Simulation summary

HSE06 run on CaSr3O4 in #221, uniaxially strained by +1% along [001], zero transverse strain finished: average nearest-neighbor distance ⟨dNN⟩ = 2.543 Å, minimum distance from Ca to its nearest neighbors = 2.543 Å, longest Ca–neighbour distance in the first coordination sphere = 2.569 Å
PBEsol run on RhY3Mg3Si2 in #189 finished: density of states within about 0.2 eV of the Fermi energy = 0.514 states/eV per atom, VRH shear modulus G = 51.24 GPa, aggregate Young's modulus Y (VRH) = 126.6 GPa, C11 = 134.8 GPa, C12 = 40.34 GPa, C13 = 60.72 GPa